Calculations on the gas-phase dissociative ionization e⁻ + Al(iPr)Cl2 → AlCl2 + iPr⁺ + 2 e⁻ with r2SCAN-D4//ωB97X-D3(BJ) (remark: not checked against measurements) yield a thermochemical onset at 0 K of 10.21 eV.

Calculations on B on S's site in 2H-MoS2 in P63/mmc (in the growth that favours it most, with chemical potentials relative to the elements of -0.2 eV for B and -1 eV for S) with r2SCAN+rVV10 with HSE06 band edges + a hydrogenic model with r2SCAN's band mass (remark: not checked against measurements) yield an E_f(q = 0, EF = E_VBM) of 3.38 eV.

With rev-vdW-DF2//r2SCAN+rVV10, we obtain for the reaction Ru(tmm)(CO)3 → Ru(tmm)(CO)2* + CO (Ru(tmm)(CO)3 = tricarbonyl(trimethylenemethane)ruthenium) at a full inhibitor layer of (dimethylamino)trimethylsilane (bound by SiMe3(NMe2) + H* → SiC3H9* + C2H7N; 2.7 per nm²), less one molecule per cell, on amorphous Al2O3 surface with an OH density of 7.2 nm⁻² (1.11 nm² cell) (remark: not checked against measurements; one patch of a glass that a learned potential made; the slab has a lower form) a ΔETS (vs. separated reactants) of 1.20 eV, an activation energy Ea referenced to the adsorbed state of 1.79 eV, a change in transition-state energy due to the inhibitor (inhibited − uninhibited, most favorable site on each) of 0.32 eV, a reaction energy from the separated reactants to the adsorbed products of 1.18 eV and a reaction energy to the fully separated products, referenced to the separated reactants of 1.19 eV.

Calculations on the Mo_2 cluster on α-cristobalite SiO2(101) (4.9 NH2/nm²) (lowest form found, unreacted with the surface) with PBEsol (remark: the same calculation in r2SCAN+rVV10 missed its lab check; the surface is metastable, as it has a lower form) yield a cluster binding energy per atom vs. separated adatoms on the surface (positive = bound) of 2.59 eV, a single-atom removal energy, referenced to an isolated adatom on the surface of 5.18 eV, a ΔE per atom relative to bulk metal of 4.12 eV and a mean adsorption energy per atom relative to free atoms (positive = exothermic) of 3.00 eV.

Calculations on interstitial hydrogen in amorphous gallium zinc oxide (Ga:Zn = 1:2) (156-atom sample no. 5) with HSE06 + transition-state theory with r2SCAN prefactors (remark: a learned potential made the glass; the activation energy is too high, to judge by measurements) yield a diffusion activation energy of the defect (charge state +1, 100–400 °C) of 1.37 eV and a log10 of the Arrhenius prefactor of the diffusivity in cm²/s for charge +1 between 100 and 400 °C of -1.8.

Calculations on the aqueous cleavage of the Si-N bond of Si(NH2)3-NH2 (a cluster model of silicon nitride) by H2O2 (keeping its O-O bond) (3 further explicit waters, etchant at 1 mol/L, associative path) with ωB97M-V/C-PCM//B3LYP-D4 (remark: this method missed its lab check; the change with temperature is unreliable; ωB97M-V's Si-N barriers are far below those from measured etch rates) yield a log10 of the Eyring rate constant per bond (s⁻¹) at 80 °C and 1 M etchant of 2.9.

Calculations on a pair of neutral Mn and Hg atoms in vacuum (lowest electronic state found, relative to the separate atoms) with scalar-relativistic r2SCAN (remark: not checked against measurements) yield an E_int at R = 1.3 Å of 50.52 eV, an E_int at R = 1.4 Å of 34.36 eV, an E_int at R = 1.5 Å of 23.65 eV, an E_int at R = 1.6 Å of 15.82 eV, an E_int at R = 1.8 Å of 7.019 eV and an E_int at R = 2 Å of 3.093 eV.

Calculations on W in Im-3m, no. 229 (in tension along [110], other stresses relaxed) with r²SCAN yield an E_strain at tensile strain ε = 1% of 2.0 meV atom⁻¹, an E_strain at tensile strain ε = 2.5% of 12.4 meV atom⁻¹, an E_strain at tensile strain ε = 5% of 48.0 meV atom⁻¹, an E_strain at tensile strain ε = 7.5% of 103.9 meV atom⁻¹, an E_strain at tensile strain ε = 10% of 176.2 meV atom⁻¹ and an E_strain at tensile strain ε = 12.5% of 260.5 meV atom⁻¹.